Computed values

Formula	Case	Method	Remark	d_min(S_molecule–Rh_surface) [angstrom]	Bader net charge of the adsorbate [e]
bare rhodium(111)	butanethiol adsorbed, lateral cell area: 0.99 nm²	r²SCAN+rVV10	r2SCAN+rVV10's magnetism here may be an artefact	2.24	0.11